Task: estimate the r2SCAN+rVV10 with HSE06 band edges result for a N substitutional on Se (N_{Se}) in orthorhombic Sb2Se3 (4c Wyckoff site, 3 Sb neighbors, mean distance 2.87 Å) (remark: this method missed its lab check).
Answer: (+1/-1) defect level above the top of the valence band 0.33 eV and (+1/-1) defect level below the bottom of the conduction band 1.09 eV

Q: What does rev-vdW-DF2 give for the band of the O-H stretch of OH bonded to two Zn (one mode per cell) at the reacting site after the step O-H* + O-SiH2(NEt2)* → (O)2SiH2* + HNEt2 (earlier: SiH2(NEt2)2 binds at O-H and loses NEt2 as HNEt2) on amorphous InGaZnO4 with 6.9 OH per nm² (1.2 nm² cell) (remark: one small patch, and a learned potential made the glass; the product may have lower forms)?
A: The mean bond length ⟨r⟩ of the stretching bonds is 0.975 Å.

Task: estimate the r2SCAN result for a Ga atom (bonded to 5 O; to 4 O without the defect; 2.84 Å from the defect) at an O vacancy (charge 0; the missing O was bonded to 3 Ga; nearest metals Ga at 1.4 Å, Ga at 1.5 Å, Ga at 2.8 Å, Ga at 3.2 Å and Ga at 3.3 Å) in Ga2O3 (amorphous) (remark: not checked against measurements; a learned potential made the glass; with the core hole its sign may differ).
Answer: initial-state ΔBE(Ga 1s) vs. the Ga mean in the defect-free film 0.20 eV and initial-state Ga 1s core-level binding energy shift relative to the same atom in the defect-free structure 0.09 eV

Task: estimate the r2SCAN+rVV10 on rescaled rev-vdW-DF2 geometries result for inward diffusive transport of boron at the stepped (10-15)-oriented Ru surface (B areal density 1.0 nm⁻², from the energetically preferred site in the top 2.15 Å to that 2.15–4.3 Å below the surface) (remark: not checked against measurements; not the effective barrier, as the route passes a lower minimum that would trap the atom).
Answer: energy of the saddle point relative to the starting site, without zero-point energy 2.48 eV

Task: estimate the HSE06 on r2SCAN geometries result for an In atom (neighbours O at 2.10, 2.10 and 2.12 Å; H at 1.87 and 1.89 Å; nearest metal In at 3.15 Å; 1.7 Å from the defect) at an O vacancy holding two H (charge 0; as two H on metals; the missing O was bonded to 4 In; nearest metals In at 1.7 Å, In at 2.4 Å, In at 2.4 Å, In at 2.8 Å and Zn at 3.7 Å) in amorphous oxide of In and Zn in the atomic ratio 2:1 (remark: such values missed their lab check, which had only other elements; a learned potential made the glass; includes a lasting rearrangement of the glass).
Answer: ¹¹⁵In quadrupolar coupling constant C_Q -116 MHz and electric-field-gradient (EFG) asymmetry η 0.60

Task: estimate the r2SCAN result for a regular Ge-Ge bond with an added N atom near the GeO2/Ge(001) interface (located in Ge, interface 1 at a distance of 1.1 Å) (remark: one site in one model; the defect moves or rebonds away from this site; a nearby site is lower; a lower state of another sort isn't counted; includes a wider rearrangement of the stack; the same calculation in HSE06 missed its lab check).
Answer: Et − Ev (+1/-1), Ge 0.18 eV

Task: estimate the r2SCAN result for nitrogen substituting for oxygen in amorphous gallium zinc oxide with Ga:Zn = 1:2 (remark: a learned potential made the glass; not checked against measurements, and a related check on crystals missed).
Answer: site-to-site spread (1σ) in the reaction energy of filling V_O from ½N2 (empty q = 0, filled q = -1, EF at the CBM) 0.42 eV and site-to-site spread (1σ) in the reaction energy of filling V_O from ½N2 (empty q = +2, filled q = -1, EF at the CBM) 0.64 eV

Task: estimate the PBEsol on HSE06 geometries result for a Ga dangling bond (backed by three N) with added O (charge -1; 0.2 Å into the GaN from the interface at the Ga face (0001) of GaN; nearest its centre are Ga at 1.0 Å, O at 1.0 Å and N at 2.1 Å) in a stack of polar-oriented GaN with SiO2 overlayers (remark: atoms' shifts narrowly missed their lab check; one small model of the interface).
Answer: Ga 2p ΔBE due to the defect (initial state, single atom, r = 1.0 Å from the defect centre) -0.08 eV, defect-induced N 1s XPS binding energy shift in the initial-state approximation for the one atom of the lower-valued of 2 types located 2.1 Å from the center of the defect -1.01 eV, defect-induced N 1s BE shift without final-state effects (one atom 2.1 Å from the defect center, higher signed value of the 2 site types there) -0.73 eV, defect-induced Ga 2p XPS binding energy shift in the initial-state approximation for the one atom of the lower-valued of 2 types located 2.2 Å from the center of the defect -1.09 eV, defect-induced Ga 2p BE shift without final-state effects (one atom 2.2 Å from the defect center, higher signed value of the 2 site types there) -1.01 eV and O 1s ΔBE due to the defect (initial state, single atom, r = 2.9 Å from the defect centre) -0.76 eV

Task: estimate the PW6B95-D3(BJ)//ωB97X-D3(BJ) result for the gas-phase Hf(CH3O)4 + GeH4 ligand-exchange product complex before dissociation into HfH(CH3O)3 and GeH3OCH3 (multiplicity = 1) (remark: not checked against measurements).
Answer: 298 K enthalpy referenced to the isolated reactants 84.7 kJ mol⁻¹

Task: estimate the HSE06 on r2SCAN+rVV10 geometries result for Zn/Zr co-substituted GaN in the layered hexagonal phase, kept flat, with cation-site fractions of 16.7% and 16.7%, respectively (on a wurtzite-phase (0001) template at -2% epitaxial strain, single quasirandom Ga32Zn8Zr8N48 supercell) (remark: not checked against measurements).
Answer: total energy relative to the wurtzite-structure film 458.3 meV per formula unit

Task: estimate the r2SCAN-D4/SMD//B3LYP-D4 result for neutral Ge–S bond hydrolysis in GeH2(OH)–SGeH3 (GeS2 cluster model) in water (+3 explicit H2O, pure H2O, associative) (remark: this method missed its lab check; the change with temperature is unreliable; rough, as its top isn't a saddle).
Answer: log10 of the per-bond transition state theory rate in s⁻¹ at 80 °C in pure H2O 0.0 and log10 of the per-bond transition state theory rate in s⁻¹ at 160 °C in pure H2O 0.7

Q: What does RPBE//rev-vdW-DF2 give for WOCl4* dissociation into WOCl3* and Cl* on the Si-terminated (112) surface of tetragonal WSi2 with 5.6 preadsorbed I atoms per nm² (slab area 1.24 × 10⁻¹⁴ cm² per cell) (remark: the layer has a lower arrangement that the search missed; the barrier may be too high, as the path starts above the reactants' lowest state; the saddle has no imaginary mode on a rigid slab; the surface itself rearranges; the layer rearranges into a higher form than its reference, and a lower one may exist; may include a further rebuilding of the surface; it binds differently on the clean surface; the clean surface's value is doubtful)?
A: The ETS(covered) − ETS(clean), both relative to the gas phase is 2.69 eV.